Computed values

Mg2CdZnS3O (Pm) by GGA-PBEsol -> formation energy from the elements -1.26 eV per atom
cubic Si₄Ge₃C (No. 215) by GGA-PBEsol -> formation energy from the elements 0.20 eV per atom
monoclinic Nb₂Hf₂CN₃ (No. 6) by AM05 -> density of states within about 0.4 eV of the Fermi energy 0.298 states/eV per atom
trigonal palladium thiophosphate (No. 164) by PBE+D3(BJ) -> lattice parameter a 6.790 Å, lattice constant c 7.258 Å [experiment: a = 6.836, c = 7.239 Å (trigonal, single crystal)]
cubic lithium antimonide, neutral Sb vacancy defect (Vac_Sb), 32-atom cell, Sb-rich growth conditions by PBEsol+D3(BJ) (remark: doubtful: it includes the strain energy of another functional's geometry) -> E_f 3.94 eV
PtPdGeSi (Pmn21) by MACE-MPA-0 (machine-learned potential) -> K0 143 GPa
monoclinic Sc₂GeHfO₇ (No. 8) by r²SCAN -> shortest interatomic distance d_min 1.722 Å
SnGeSi14 (P-42m) by GFN1-xTB (tight binding) -> calculated energy of the lowest unoccupied state relative to the highest occupied state 0.058 eV
TaNb2N3 (P-62m) by GGA-PBE -> density of states within about 0.4 eV of the Fermi energy 0.105 states/eV per atom
alpha′-Ag3In (Pm-3m), Sn substituting for In, 1 in 8 by r2SCAN+rVV10 (remark: doubtful) -> density of states within about 0.4 eV of the Fermi energy 0.304 states/eV per atom
tetragonal Co₂Fe₃(001) surface (No. 139), thickness t = 7.0 Å by MEAM (force field) -> surface energy γ 2.54 J m⁻²
rhombohedral Hf₂CN (No. 166), neutral native N interstitial (Nᵢ), 28-atom simulation cell, with respect to the elemental phases by PET-OMat-S (machine-learned potential) -> E_f 2.65 eV
monoclinic In₂Na₁₀Se₇S (No. 6) by GGA-PBEsol -> formation energy from the elements -0.97 eV per atom
orthorhombic ordered NiGe₀.₅Si₀.₅ (No. 25) by MACE-MPA-0 (machine-learned potential) -> c44 74.98 GPa, polycrystalline Poisson's ratio ν (Hill average) 0.344
monoclinic Mg₂PdPt (No. 12) by GGA-PBE -> shortest interatomic distance d_min 2.722 Å
trigonal GaIn₂B₃N₃P₃ (No. 157) by GGA-PBE -> volumetric mass density 4.824 g/cc, mean nearest-neighbor separation 1.815 Å, lattice parameter a 5.752 Å, lattice constant c 5.607 Å, mean nearest-neighbour (NN) distance of indium for a coordination number of 3 2.168 Å, mean nearest-neighbour (NN) distance of gallium for a coordination number of 3 1.955 Å